First-principles data

InAlNSb (R3m), neutral Al-on-Sb antisite, 28-atom cell by LDA (remark: doubtful) -> density of states within about 0.4 eV of the Fermi level 0.214 states/eV per atom
Mg4P2Se (P4/mmm), Sb substituting for Se, 1 in 4 by LDA -> density of states within about 0.4 eV of the Fermi level 0.490 states/eV per atom
AgSe (F-43m), neutral Se-on-Ag antisite, 32-atom cell by r²SCAN -> density of states within about 0.4 eV of the Fermi level 0.732 states/eV per atom
Ga4Al2N3P3 (Cm, no. 8), carbon-for-nitrogen substitution (CN) (site 2 of 3), x_C = 11.1% by LDA (remark: doubtful) -> density of states within about 0.4 eV of the Fermi level 0.088 states/eV per atom
MgZn2-type ZrRe2 by PBEsol -> density of states within about 0.4 eV of the Fermi level 0.938 states/eV per atom
ScNbSe6, 2D form by PBE -> density of states within about 0.4 eV of the Fermi level 0.309 states/eV per atom
ScAlAs2 (R-3m, no. 166), sulfur-for-arsenic substitution (SAs), x_S = 12.5% by PBE (remark: doubtful) -> density of states within about 0.4 eV of the Fermi level 0.281 states/eV per atom
TiTaSi4 (F222, no. 22) by WC -> density of states within about 0.4 eV of the Fermi level 0.280 states/eV per atom
Ta3WO8 (C2/m) by PBE -> density of states within about 0.4 eV of the Fermi level 0.422 states/eV per atom
K2WCl6 (Fm-3m, no. 225), neutral hydrogen interstitial (H_i), 36-atom host supercell by PBEsol -> density of states within about 0.4 eV of the Fermi level 0.762 states/eV per atom
TiNbCo4 (F-43m, no. 216), zirconium-for-niobium substitution (ZrNb), 1 in every 4 substituted by PBEsol -> density of states within about 0.4 eV of the Fermi level 1.425 states/eV per atom, spin polarisation near the Fermi level -7.33 %
Ga2NP (P3m1, no. 156), at a (0001) biaxial strain of -4.5% by PBEsol -> density of states within about 0.4 eV of the Fermi level 0.102 states/eV per atom
NbAl12 (Im-3, no. 204) by optB88-vdW -> density of states within about 0.4 eV of the Fermi level 0.452 states/eV per atom
NiSi (Pmmn, no. 59) by PBEsol -> density of states within about 0.4 eV of the Fermi level 0.274 states/eV per atom
Pd5AuAl9 (C2/m, no. 12), two solute atoms near each other by PBE -> density of states within about 0.4 eV of the Fermi level 0.227 states/eV per atom, interaction energy of the pair (negative for attraction) 0.091 eV
PdGa5 (I4/mcm), Si substituting for Ga (2-fold site), 1 in 20 by PBEsol -> density of states within about 0.4 eV of the Fermi level 0.248 states/eV per atom